{"compound": "gaseous VO2", "system": "name: vanadium dioxide", "method": "binary-encounter-Bethe (BEB) theory on Hartree-Fock orbitals with an ωB97M-V threshold", "remark": "not checked against measurements; its ionization threshold is unsure; Hartree-Fock's electronic state may differ from DFT's", "peak value of the total electron ionisation cross-section Q_ion [Å²]": 5.96, "electron energy at the ionization cross section maximum [eV]": 100}
{"compound": "gaseous PtCl2(CO)", "system": "name: carbonyldichloroplatinum", "method": "binary-encounter-Bethe (BEB) theory on Hartree-Fock orbitals with an ωB97M-V threshold", "remark": "not checked against measurements; Hartree-Fock's electronic state may differ from DFT's", "peak value of the total electron ionisation cross-section Q_ion [Å²]": 13.4, "electron energy at the ionization cross section maximum [eV]": 80}
{"compound": "gaseous MoClBr4", "system": "name: tetrabromochloromolybdenum", "method": "binary-encounter-Bethe (BEB) theory on Hartree-Fock orbitals with an ωB97M-V threshold", "remark": "not checked against measurements; its ionization threshold is unsure; Hartree-Fock's electronic state may differ from DFT's", "peak value of the total electron ionisation cross-section Q_ion [Å²]": 21.8, "electron energy at the ionization cross section maximum [eV]": 66}
{"compound": "gaseous GaHMeCl", "system": "name: chlorohydrido(methyl)gallium", "method": "binary-encounter-Bethe (BEB) theory on Hartree-Fock orbitals with an ωB97M-V threshold", "remark": "not checked against measurements", "peak value of the total electron ionisation cross-section Q_ion [Å²]": 9.39, "electron energy at the ionization cross section maximum [eV]": 72}
{"compound": "gaseous GaHMe2", "system": "name: hydridodimethylgallium", "method": "binary-encounter-Bethe (BEB) theory on Hartree-Fock orbitals with an ωB97M-V threshold", "remark": "not checked against measurements", "peak value of the total electron ionisation cross-section Q_ion [Å²]": 9.51, "electron energy at the ionization cross section maximum [eV]": 72}